Simulation summary

| Formula | Space group | System | Method | Frequency below which phonons contribute 50% of κ_L [cm-1] | Frequency below which phonons contribute 90% of κ_L [cm-1] |
|---|---|---|---|---|---|
| Ni7PdSi8 | P-1 | calculated at 600 K | r2SCAN meta-GGA | 69 | 126 |
| Mg2ScTaO6 | R3 | calculated at 300 K | r2SCAN meta-GGA | 70 | 169 |
| Ti3P-type Ta3Si | - | calculated at 300 K | r2SCAN meta-GGA | 64 | 129 |
| SC16 GaAs | - | calculated at 600 K | r2SCAN meta-GGA | 46 | 118 |
| Bi3Se4Br | C2/m | calculated at 300 K | r2SCAN+rVV10 | 23 | 72 |
| KPaAs2 | R-3m | calculated at 600 K | r2SCAN+rVV10 | 62 | 98 |
| Rb2MnU3O11 | R-3c | calculated at 600 K | r2SCAN+U | 52 | 543 |
| LuInO3 | P63cm | calculated at 300 K | r2SCAN meta-GGA | 50 | 122 |
| MgCdSn2As4 | I-4 | calculated at 300 K | r2SCAN+rVV10 | 30 | 75 |
| CrSe2 | P63/mmc | at 600 K | r2SCAN+rVV10 | 65 | 114 |
| CoGa2O4 | Imma | calculated at 600 K | r2SCAN+U | 75 | 199 |
| RbYbO2 | R-3m | calculated at 600 K | r2SCAN meta-GGA | 82 | 154 |
| zinc-blende ZnSe | F-43m | at 300 K | r2SCAN meta-GGA | 48 | 103 |
| CaB2C2 | I4/mcm | calculated at 600 K | r2SCAN meta-GGA | 317 | 744 |
| matsubaraite (Sr4Ti5Si4O22) | C2/m | calculated at 300 K | r2SCAN meta-GGA | 69 | 294 |
| γ-CaSO4 | P6222 | calculated at 300 K | r2SCAN meta-GGA | 61 | 174 |